Relaxed structures from a DFT study of C substituting for Si at the coincidence interface of C54 TiSi2(001) with Ru(0001)

They can include metastable forms and reference structures, such as a clean host or a free molecule. Learned potentials proposed many of the starting structures, and made any amorphous part.

A slab (CRu48Si55Ti28), relaxed in r2SCAN with the first 24 atoms held:
132
Lattice="9.5153 0 0 4.7153 8.2648 0 0 0 34.15" pbc="T T F"
Ru 4.803 2.753 12.722
Ru 9.56 2.753 12.722
Ru 7.16 6.886 12.722
Ru 11.917 6.886 12.722
Ru 0.071 0.02 12.765
Ru 4.828 0.02 12.765
Ru 2.451 1.391 12.802
Ru 7.209 1.391 12.802
Ru 2.429 4.152 12.765
Ru 7.186 4.152 12.765
Ru 4.808 5.523 12.802
Ru 9.566 5.523 12.802
Si 1.7 2.829 14.694
Si 6.458 2.829 14.694
Si 4.114 4.127 14.698
Si 8.872 4.127 14.698
Si 4.057 6.962 14.694
Si 8.815 6.962 14.694
Si 6.471 8.259 14.698
Si 11.229 8.259 14.698
Ti 4.128 1.396 14.869
Ti 8.885 1.396 14.869
Ti 6.485 5.529 14.869
Ti 11.243 5.529 14.869
Ru 1.663 0.003 6.504
Ru 6.421 0.003 6.504
Ru 4.032 1.383 6.506
Ru 8.79 1.383 6.506
Ru 1.649 2.764 6.504
Ru 6.407 2.764 6.504
Ru 4.021 4.136 6.504
Ru 8.778 4.136 6.504
Ru 6.39 5.515 6.506
Ru 11.147 5.515 6.506
Ru 4.007 6.896 6.504
Ru 8.765 6.897 6.504
Ru 0.073 0.011 8.525
Ru 4.83 0.011 8.525
Ru 2.445 1.387 8.525
Ru 7.203 1.387 8.524
Ru 4.816 2.761 8.523
Ru 9.574 2.761 8.523
Ru 2.431 4.144 8.525
Ru 7.188 4.143 8.525
Ru 4.803 5.519 8.525
Ru 9.561 5.519 8.524
Ru 7.174 6.894 8.523
Ru 11.931 6.893 8.523
Ru 1.664 0.004 10.62
Ru 6.421 0.004 10.619
Ru 4.026 1.385 10.639
Ru 8.784 1.385 10.639
Ru 1.639 2.765 10.619
Ru 6.396 2.765 10.619
Ru 4.021 4.136 10.619
Ru 8.779 4.136 10.619
Ru 6.384 5.517 10.639
Ru 11.142 5.517 10.638
Ru 3.996 6.897 10.62
Ru 8.754 6.897 10.62
Si 0.667 0.798 16.947
Si 5.424 0.799 16.945
Ti 5.36 3.552 16.916
Ti 10.118 3.551 16.917
Si 3.026 4.933 16.944
Si 7.782 4.931 16.949
Ti 7.718 7.683 16.914
Ti 12.476 7.685 16.916
Si 2.936 2.164 16.956
Si 7.695 2.165 16.961
Si 5.294 6.299 16.959
Si 10.051 6.297 16.956
Si 3.05 0.81 19.073
Si 7.809 0.812 19.085
Si 5.34 2.153 19.069
Si 10.09 2.152 19.077
Ti 2.99 3.548 19.077
Ti 7.751 3.547 19.089
Si 5.403 4.944 19.08
Si 10.159 4.948 19.078
Si 7.694 6.285 19.074
Si 12.452 6.283 19.072
Ti 5.349 7.68 19.09
Ti 10.112 7.677 19.081
Si 4.167 0.068 21.195
Si 8.923 0.085 21.231
Ti 1.812 1.477 21.207
Ti 6.566 1.478 21.214
Si 4.209 2.88 21.19
Si 8.971 2.869 21.227
Si 6.522 4.22 21.212
Si 11.28 4.229 21.201
Ti 4.168 5.618 21.218
Ti 8.921 5.604 21.22
Si 6.575 7.007 21.212
Si 11.333 7 21.214
Si 6.549 0.05 23.339
Si 1.794 0.076 23.346
Ti 4.206 1.476 23.279
Si 1.799 2.901 23.302
Si 6.596 2.897 23.343
Si 4.16 4.2 23.333
Ti 6.548 5.619 23.333
Ti 11.302 5.607 23.349
Si 8.948 7.023 23.348
Ti 8.929 1.477 23.38
Si 8.901 4.21 23.368
Si 4.186 7.013 23.369
Si 5.402 0.867 25.447
Si 2.954 2.1 25.351
Si 0.674 0.784 25.489
Si 7.672 2.155 25.541
Ti 5.351 3.507 25.511
Si 3.009 4.895 25.457
Si 7.737 4.945 25.47
Si 5.354 6.245 25.485
Si 10.091 6.324 25.473
Ti 7.745 7.738 25.543
Ti 10.148 3.531 25.558
Ti 12.478 7.677 25.584
C 3.895 1.221 26.827
Ti 2.997 3.376 27.488
Si 10.082 1.966 27.622
Ti 7.815 3.606 27.602
Si 5.411 4.967 27.604
Si 10.157 5.139 27.628
Si 12.532 5.984 27.617
Si 7.763 6.212 27.599
Ti 5.256 7.621 27.588
Ti 10.111 7.773 27.566
Si 7.765 1.012 27.695
Si 2.916 0.299 28.163
